DFT results

Compound & Space group & Case & Functional & Magnetic moment [μ_B/atom] \\
\hline
LaMnAl6 & P4/mmm & spins alternating (110) planes & PBEsol & 0.00 \\
Gd2Pd6In intermetallic & P-3m1 & ε = +1.5% along [0001], all other strain components zero & PBEsol & 1.57 \\
VCaRbI2Cl4 & C2 & AFM, alternating (110) planes & HSE06 & 0.00 \\
TiMnFePt & F-43m & +2.25% biaxial strain in the (001) plane, other dimensions held & rVV10 & 1.25 \\
molybdenum manganese gallium selenide Mo4MnGaSe8 & F-43m & biaxial ε_∥ = -3%, (111) plane & r²SCAN & 0.29 \\
manganese carbide Mn2C & Pnnm & +0.8% [010] uniaxial strain & SCAN & 1.73 \\
Ni2AgCu5 intermetallic & C2/m & (010)-plane biaxial strain: +2%, cell clamped out of plane & r²SCAN & 0.10 \\
VZrS2Se2 & P-6m2 & lattice fixed to that of MoVS2Se2 & r²SCAN & 0.15 \\